Calculated properties

* tetragonal BaTiO3 (110) (distorted by relaxation)/1L WS2 junction: r²SCAN+rVV10 (remark: this method missed its lab check) clamped-ion relative permittivity of the film in the thickness direction 5.59
* zircon-type HfSiO4 (101)/fcc Rh (100) junction: r²SCAN+rVV10 (remark: this method missed its lab check) clamped-ion relative permittivity of the film in the thickness direction 3.77
* cubic ZrO2 (111)/1L MoTe2 junction: r²SCAN+rVV10 (remark: this method missed its lab check) clamped-ion relative permittivity of the film in the thickness direction 5.34
* Pnma LaScO3(111) on I41/amd Mo2N(101), which rearranged: r²SCAN+rVV10 (remark: this method missed its lab check) clamped-ion relative permittivity of the film in the thickness direction 4.67
* cubic SiC2N4 (111) (distorted by relaxation)/tetragonal TiAl (101) junction: r²SCAN+rVV10 (remark: this method missed its lab check) clamped-ion relative permittivity of the film in the thickness direction 2.44